Calculated properties

compound & symmetry & case & theory & remark & result & measured \\
\hline
Nb2ZrRe & P2/m & - & DFT-r2SCAN & - & density of states within about 0.2 eV of the Fermi level 0.932 states/eV per atom; mean Fermi velocity 4.570 10⁵ m/s & - \\
IrPtSi2 & Pmn21 & - & r2SCAN+SOC & - & density of states within about 0.2 eV of the Fermi level 0.122 states/eV per atom & - \\
PdSi & P213 & - & WC & - & density of states within about 0.2 eV of the Fermi level 0.315 states/eV per atom & - \\
ordered W0.75Mo0.25C & Amm2, #38 & under uniaxial strain of +1.5% in the [100] direction & LAK & - & density of states within about 0.2 eV of the Fermi level 0.138 states/eV per atom & - \\
Mn2Co4GaSi & R-3m & - & DFT-PBEsol & - & density of states within about 0.2 eV of the Fermi level 0.379 states/eV per atom; spin polarisation near the Fermi level 94.99 %; largest spin moment on one atom 2.672 μB & - \\
CoVO4 & Cmmm, #65 & - & LAK & - & density of states within about 0.2 eV of the Fermi level 0.296 states/eV per atom & - \\
LiPdGa2 & Fm-3m, #225 & under an applied pressure of 5 GPa & DFT-PBEsol & - & density of states within about 0.2 eV of the Fermi level 0.207 states/eV per atom; mean Fermi velocity 11.15 10⁵ m/s & - \\
BaSrPb2O6 & P4/mmm & - & PBE+D3 & doubtful & density of states within about 0.2 eV of the Fermi level 0.105 states/eV per atom & - \\
HfSi2C3 & P3m1, #156 & - & rVV10 & - & density of states within about 0.2 eV of the Fermi level 0.301 states/eV per atom & - \\
Fe2PtPdNi4 & Pmmm, #47 & keeping the Fe2CoPdNi4 lattice & DFT-PBEsol & - & density of states within about 0.2 eV of the Fermi level 0.791 states/eV per atom; spin polarisation near the Fermi level -60.50 %; largest spin moment on one atom 2.871 μB & - \\
MnCd & Pm-3m & - & DFT (LDA) & not the ground state & density of states within about 0.2 eV of the Fermi level 0.993 states/eV per atom; mean Fermi velocity 3.370 10⁵ m/s; spin polarisation near the Fermi level -63.56 %; largest spin moment on one atom 3.627 μB & - \\
HfMoN2 & P-6m2, #187 & - & SCAN & - & density of states within about 0.2 eV of the Fermi level 0.569 states/eV per atom & - \\
Ti3AlN4 & C2/m, #12 & - & DFT-PBEsol & - & density of states within about 0.2 eV of the Fermi level 0.395 states/eV per atom & - \\
NiAs-type MoN & P63/mmc, #194 & uniaxially strained by +1% along [0001], zero transverse strain & DFT (LDA) & - & density of states within about 0.2 eV of the Fermi level 0.807 states/eV per atom; mean Fermi velocity 3.601 10⁵ m/s & - \\
orthorhombic PtSi & - & - & MS2 & - & density of states within about 0.2 eV of the Fermi level 0.228 states/eV per atom & - \\
TaRuCN & Pmm2, #25 & under an applied pressure of 4 GPa & revPBE & - & density of states within about 0.2 eV of the Fermi level 0.366 states/eV per atom; mean Fermi velocity 2.642 10⁵ m/s & - \\
cubic perovskite CaCrO3 & - & under an applied pressure of 2.5 GPa & DFT-PBE & - & density of states within about 0.2 eV of the Fermi level 0.746 states/eV per atom; spin polarisation near the Fermi level 99.96 %; largest spin moment on one atom 2.030 μB & CaCrO3 (orthorhombic perovskite, Pnma) at ambient pressure: ordered moment 1.09 μB (for Cr) \\
PbTaGe2 & Pmm2, #25 & - & AM05 & doubtful & density of states within about 0.2 eV of the Fermi level 0.401 states/eV per atom & - \\
HfSnSSe3 & - & two-dimensional crystal & DFT-r2SCAN & - & density of states within about 0.2 eV of the Fermi level 0.114 states/eV per atom & - \\
NbWSi4 & C2/m, #12 & -1% biaxial strain parallel to (001) & DFT-PBEsol & - & density of states within about 0.2 eV of the Fermi level 0.264 states/eV per atom; energy relative to the unstrained cell 4.043 meV/atom; mean in-plane stress, positive in tension -4.510 GPa & - \\
V4C & Pm-3m & - & DFT-PBEsol & - & density of states within about 0.2 eV of the Fermi level 1.230 states/eV per atom & - \\
delafossite PdCoO2 & - & - & DFT-PBE & doubtful & density of states within about 0.2 eV of the Fermi level 0.203 states/eV per atom & - \\
Y2NbTe2S & P-3m1, #164 & - & DFT (LDA) & - & density of states within about 0.2 eV of the Fermi level 0.793 states/eV per atom & - \\
epsilon-Ni3N & - & - & DFT-PBEsol & - & density of states within about 0.2 eV of the Fermi level 0.567 states/eV per atom & - \\
NiCu2Al3 & P-3m1, #164 & - & DFT-PBEsol & - & density of states within about 0.2 eV of the Fermi level 0.214 states/eV per atom & - \\
gray antimony (Sb) & - & under an applied pressure of 6 GPa & DFT-PBEsol & doubtful: the k-mesh, or the interpolation on it, may be too coarse & density of states within about 0.2 eV of the Fermi level 0.382 states/eV per atom; mean Fermi velocity 9.572 10⁵ m/s & - \\
SnSi2CGe2 & Imm2, #44 & (100) in-plane biaxial strain of +3.6%, no out-of-plane cell relaxation & DFT-PBE & - & density of states within about 0.2 eV of the Fermi level 0.034 states/eV per atom; mean in-plane stress, positive in tension 6.785 GPa & - \\
PbSrRu2O6 & Amm2, #38 & keeping the BaSrRu2O6 lattice & DFT (LDA) & - & density of states within about 0.2 eV of the Fermi level 0.637 states/eV per atom & - \\
TiSnS2Se2 & - & two-dimensional crystal & DFT-PBE & - & density of states within about 0.2 eV of the Fermi level 0.208 states/eV per atom & - \\
FePd2Pt & Pmmm, #47 & keeping the FeCo2Pt lattice & DFT-PBEsol & - & density of states within about 0.2 eV of the Fermi level 1.009 states/eV per atom; mean Fermi velocity 3.291 10⁵ m/s; spin polarisation near the Fermi level -6.20 %; largest spin moment on one atom 2.734 μB & - \\
Cd3PSb & Pmm2 & -1% biaxial strain in the (001) plane & DFT-PBEsol & - & density of states within about 0.2 eV of the Fermi level 0.184 states/eV per atom; energy relative to the unstrained cell 1.434 meV/atom; mean in-plane stress, positive in tension -0.757 GPa & - \\
WCrN & P4/nmm, #129 & under uniaxial strain of +1% in the [110] direction & rSCAN & - & density of states within about 0.2 eV of the Fermi level 0.447 states/eV per atom & - \\